DFT results

amorphous InGaZnO4 of low density (5.24 g/cm³), In atom (with a share of the trapped electrons; neighbours O at 2.10, 2.12 and 2.15 Å; nearest metal Ga at 2.60 Å; 4.62 Å from the defect) at interstitial H (charge -1; as a hydroxyl; nearest metals Ga at 2.5 Å, In at 2.6 Å, In at 2.8 Å, In at 2.8 Å and In at 3.1 Å) | r²SCAN (remark: a learned potential made the glass; metals trap two of the electrons, and in HSE06 such forms are almost never as stable as charge +1) | sphere-projected s population difference for the same atom (defective minus defect-free) 0.12